Calculated properties

* tetragonal CaZr<sub>4</sub>Zn<sub>5</sub> intermetallic (P4/mmm), (101) surface, 9.9 Å film: LDA calculated electronic band gap 0.00 eV
* tetragonal Ti<sub>2</sub>CoZn intermetallic (P4/mmm), (110) surface, 4.2 Å film: HISS calculated electronic band gap 0.00 eV
* orthorhombic Mg<sub>2</sub>Ag<sub>3</sub>In intermetallic (Cmmm), (010) surface, 20.8 Å film: LDA calculated electronic band gap 0.00 eV
* TaRhAl2 (P4/mmm), (110) surface, 12.4 Å film: HSE06 calculated electronic band gap 0.00 eV
* trigonal GeGaSbSe (P3m1), 2D slab, 2 layers: HSE12 calculated electronic band gap 1.38 eV
* (100) monoclinic Sn<sub>5</sub>Se<sub>5</sub>S surface (C2/m), 18.3 Å film: r2SCAN calculated electronic band gap 0.00 eV
* Ge (I4/mmm): PBE0 (remark: doubtful: the run may have ended in a false, metastable or unconverged electronic or spin state) calculated electronic band gap 0.00 eV
* trigonal HfP<sub>2</sub>O<sub>6</sub>F<sub>2</sub> (P-3m1): LDA calculated electronic band gap 4.87 eV
* (11-20) trigonal Y<sub>3</sub>ScC<sub>2</sub>Se<sub>2</sub> surface (P3m1), 3.7 Å film: r2SCAN calculated electronic band gap 1.51 eV
* ScZrBi, (001) film, about 8 Å thick (on the ordered crystal's own axes), with Hf for the outermost Sc: HSE12s calculated electronic band gap 0.00 eV
* monoclinic MgBeGe<sub>2</sub>P<sub>4</sub> (C2): N12-SX calculated electronic band gap 2.04 eV
* hexagonal manganese germanide (Mn<sub>3</sub>Ge) (P6<sub>3</sub>/mmc), (10-11) surface, 15.0 Å film: HISS calculated electronic band gap 0.00 eV [lab value: bulk Mn3Ge (phase not stated): band gap = 0 eV (a metal, no gap)]
* cotunnite (PbCl<sub>2</sub>), (110) surface, 5.4 Å film: HSEsol calculated electronic band gap 4.63 eV [lab value: bulk PbCl2 (orthorhombic, Pnma): band gap = 4.88 eV (298 K)]
* YZnSn2, (100) film, about 9 Å thick, with Ge for the outermost Sn: HISS calculated electronic band gap 0.00 eV
* monoclinic AgAl intermetallic (C2/m), (100) surface, 12.2 Å film: HSEsol calculated electronic band gap 0.00 eV
* orthorhombic Ir<sub>5</sub>Rh intermetallic (Amm2), (110) surface, 5.8 Å film: r2SCAN calculated electronic band gap 0.00 eV